First-principles data

With PET-OMat-S (machine-learned potential), we obtain for the (110) surface of B2 HfCo (space group Pm-3m) (13.4 Å film) a γ_surf of 1.5 J/m^2.
With PET-OMAD-S (machine-learned potential), we obtain for the (100) surface of SbVTe4 (space group Pmn21) (7.2 Å film) a γ_surf of 0.3 J/m^2.
Calculations on the (11-20) surface of Ag2In (space group R3m, No. 160) (7.6 Å thick layer) with MACE-MPA-0 (machine-learned potential) yield a γ_surf of 0.5 J/m^2.
Calculations on the (100) surface of YTiGe (space group P4/nmm) (6.0 Å film) with PBEsol yield a γ_surf of 1.8 J/m^2.
Calculations on the (001) surface of Ti2N (space group I41/amd) (10.9 Å film) with RPBE (remark: doubtful: it includes the strain energy of another functional's geometry) yield a γ_surf of 1.6 J/m^2.
With RPBE, we obtain for the (110) surface of Ni2MnIn (space group Fm-3m, No. 225) (6.3 Å thick layer) (remark: doubtful: it includes the strain energy of another functional's geometry) a γ_surf of 1.3 J/m^2.
Calculations on the (100) surface of dicesium trisulfide (space group Cmc21, No. 36) (11.7 Å thick layer) with PBE yield a γ_surf of 0.2 J/m^2.
Calculations on the (100) surface of β-Ga2O3 (space group C2/m) (12.1 Å film) with MACE-MPA-0+D3(BJ) (machine-learned potential) yield a γ_surf of 0.7 J/m^2.
With PET-OMAD-S (machine-learned potential), we obtain for the (11-20) surface of IrAl3 (space group P63/mmc) (4.3 Å film) a γ_surf of 1.4 J/m^2.
Calculations on the (11-20) surface of KTlBr2 (space group P-3m1, No. 164) (4.5 Å thick layer) with PET-OMat-S (machine-learned potential) yield a γ_surf of 0.1 J/m^2.
With WC, we obtain for the (11-20) surface of PtNiAl3 (space group P3m1, No. 156) (8.2 Å thick layer) (remark: doubtful: it includes the strain energy of another functional's geometry) a γ_surf of 1.8 J/m^2.
Calculations on the (110) surface of W2MoSi6 (space group Fmmm) (3.9 Å film) with PBEsol yield a γ_surf of 2.8 J/m^2.
With PBEsol, we obtain for the (010) surface of YScIn2N4 (space group C2/m, No. 12) (8.3 Å thick layer) a γ_surf of 2.1 J/m^2.
With revPBE+D3(BJ), we obtain for the (11-20) surface of AgCuAl (space group P3m1, No. 156) (5.6 Å thick layer) (remark: doubtful: it includes the strain energy of another functional's geometry) a γ_surf of 2.0 J/m^2.
Calculations on the (10-10) surface of PbSnS2 (space group R-3m, No. 166) (5.9 Å thick layer) with PBEsol yield a γ_surf of 0.4 J/m^2.
With LDA, we obtain for the (100) surface of Si2CGe (space group Pmn21) (8.5 Å film) (remark: doubtful: it includes the strain energy of another functional's geometry) a γ_surf of 1.4 J/m^2.
Calculations on the (110) surface of zinc blende cadmium selenide (space group F-43m, No. 216) (6.5 Å thick layer) with PBE+D4 yield a γ_surf of 0.5 J/m^2.
Calculations on the (001) surface of PtPd2 (space group I4/mmm) (17.8 Å film) with r2SCAN yield a γ_surf of 1.7 J/m^2.
With EAM (force field), we obtain for the (10-10) surface of NiAg (space group R-3m, No. 166) (6.2 Å thick layer) a γ_surf of 1.1 J/m^2.
With optB88-vdW, we obtain for the (11-20) surface of SrZrBi2 (space group R-3m, No. 166) (8.6 Å thick layer) (remark: doubtful: it includes the strain energy of another functional's geometry) a γ_surf of 0.8 J/m^2.
With PET-OMat-S (machine-learned potential), we obtain for the (100) surface of BaCuCoAs2 (space group I-4m2, No. 119) (8.3 Å thick layer) a γ_surf of 0.5 J/m^2.
Calculations on the (001) surface of alpha-cristobalite silicon dioxide (8.8 Å thick layer) with PET-MAD-S 1.6 (machine-learned potential) yield a γ_surf of 2.2 J/m^2. In the lab, SiO2 (amorphous) shows a mean surface energy of 0.26 J/m² (siloxane (Si-O-Si) surface).
With r2SCAN, we obtain for the (100) surface of Co3Al8 (space group C2/m, No. 12) (12.1 Å thick layer) (remark: doubtful: it includes the strain energy of another functional's geometry) a γ_surf of 1.2 J/m^2.
With LDA, we obtain for the (110) surface of TiMoSi4 (space group F222, No. 22) (6.1 Å thick layer) a γ_surf of 2.8 J/m^2.